HISS predicts that AlNi2P(010) surface (space group P21/c) (film thickness 10.9 Å) has a DOS near E_F (about ±0.2 eV) of 0.263 states/eV per atom.
HSE12s gives CoIr2Zn(100) surface (space group I-4m2) (film thickness 7.4 Å) a DOS near E_F (about ±0.2 eV) of 0.378 states/eV per atom, a spin polarisation near the Fermi level of -13.66 % and a largest local spin magnetic moment μ_spin of 2.633 Bohr magnetons.
r²SCAN gives TiW4(101) surface (space group I4/m) (film thickness 8.6 Å) a DOS near E_F (about ±0.2 eV) of 0.791 states/eV per atom.
PBEsol gives the (110) surface of Ti4Rh5Al (space group P4/mmm) (8.2 Å film) a DOS near E_F (about ±0.2 eV) of 0.984 states/eV per atom.
PBEsol gives Ag3Au2Zn6(100) surface (space group C2/m) (film thickness 18.7 Å) a DOS near E_F (about ±0.2 eV) of 0.286 states/eV per atom.
HSE06 predicts that L21 Au2InTh(110) surface (film thickness 12.5 Å) has a DOS near E_F (about ±0.2 eV) of 0.439 states/eV per atom.
LDA predicts that a (11-20) surface slab of AuFePt2 (thickness ≈ 8 Å, Cu substituted for the outermost Au) has a DOS near E_F (about ±0.2 eV) of 0.820 states/eV per atom, a spin polarisation near the Fermi level of -33.72 % and a largest local spin magnetic moment μ_spin of 3.106 Bohr magnetons.
HISS gives the (010) surface of ScZr2Au6 (space group C2/m) (7.7 Å film) a DOS near E_F (about ±0.2 eV) of 0.409 states/eV per atom.
PBEsol gives the (100) surface of FeCo5Zn2 (space group I4/mmm) (7.9 Å film) a DOS near E_F (about ±0.2 eV) of 0.996 states/eV per atom, a spin polarisation near the Fermi level of -65.88 % and a largest local spin magnetic moment μ_spin of 2.826 Bohr magnetons.
HISS predicts that the (100) surface of In2AsSb (space group P4/nmm) (11.3 Å film) has a DOS near E_F (about ±0.2 eV) of 0.345 states/eV per atom.
vdW-DF2 predicts that LuPtSn(10-10) surface (space group P-62m) (film thickness 19.1 Å) has a DOS near E_F (about ±0.2 eV) of 0.484 states/eV per atom.
HSE06 predicts that BY(100) surface (space group Cmcm) (film thickness 7.0 Å) has a DOS near E_F (about ±0.2 eV) of 0.457 states/eV per atom.
WC predicts that AlO4W(100) surface (space group Cmmm) (film thickness 15.9 Å) has a DOS near E_F (about ±0.2 eV) of 0.114 states/eV per atom.
r²SCAN gives CMo2N2Ta(11-20) surface (space group P-6m2) (film thickness 5.8 Å) a DOS near E_F (about ±0.2 eV) of 0.546 states/eV per atom.
HSE06 predicts that Pd4Te(110) surface (space group P-421c) (film thickness 3.8 Å) has a DOS near E_F (about ±0.2 eV) of 0.478 states/eV per atom.
PBEsol predicts that RuScTa2(010) surface (space group Immm) (film thickness 9.0 Å) has a DOS near E_F (about ±0.2 eV) of 0.889 states/eV per atom.
r²SCAN gives C4NbTa2Ti(110) surface (space group P4/mmm) (film thickness 11.0 Å) a DOS near E_F (about ±0.2 eV) of 0.388 states/eV per atom.
vdW-DF-C09 gives the (101) surface of Mg4AlSn (space group P4/mmm) (7.7 Å film) a DOS near E_F (about ±0.2 eV) of 0.239 states/eV per atom.
rev-vdW-DF2 predicts that Al4Ge2La3(010) surface (space group C2/m) (film thickness 6.5 Å) has a DOS near E_F (about ±0.2 eV) of 0.705 states/eV per atom.
vdW-DF3-opt1 predicts that the (10-10) surface of BaMo3Se3 (space group P63/m) (7.7 Å film) has a DOS near E_F (about ±0.2 eV) of 0.407 states/eV per atom.
LDA predicts that Sc4SeTe4(110) surface (space group C2/m) (film thickness 11.3 Å) has a DOS near E_F (about ±0.2 eV) of 0.582 states/eV per atom.
HSE06 predicts that the (001) surface of Sc2InN (space group Cmcm) (11.2 Å film) has a DOS near E_F (about ±0.2 eV) of 0.414 states/eV per atom.
r2SCAN+SOC gives HfZnZr4(110) surface (space group P4/mmm) (film thickness 6.6 Å) a DOS near E_F (about ±0.2 eV) of 1.341 states/eV per atom.
PBEsol predicts that Ag9Cu (space group C2/m) has a DOS near E_F (about ±0.2 eV) of 0.273 states/eV per atom.